Calculated properties

Crystal, Space group, Method, Result
monoclinic C4H10ClNO2, P2_1/c, r2SCAN+rVV10, average Bader charge of C 0.59 e; average Bader charge of H 0.20 e; average Bader charge of O -1.20 e; average Bader charge of N -1.14 e; average Bader charge of Cl -0.77 e
FeRh2Cu2, R-3m, r2SCAN, average Bader charge of Fe 0.66 e; average Bader charge of Rh -0.41 e; average Bader charge of Cu 0.07 e